Computed values

The F_O-Al_Si associate in alpha-quartz O2Si (charge +1, spin 1/2, about C1 symmetry, nucleus: F with 1 Si at 1.68 Å and 1 Al at 1.81 Å, part of the defect, 2.77 Å from the atom with the most spin) was studied in HSE06 (remark: HSE06, which gave the structure, may spread the hole too far; in a test radical the isotropic part was over 25% off the all-electron value), where its principal fluorine-19 hyperfine coupling closest to zero equals -7.87 MHz, its principal fluorine-19 hyperfine coupling of intermediate magnitude equals -10.7 MHz, its principal value of A(¹⁹F) with the largest magnitude equals -13.0 MHz and its core contribution to the ¹⁹F Fermi-contact hyperfine coupling equals 0.33 MHz.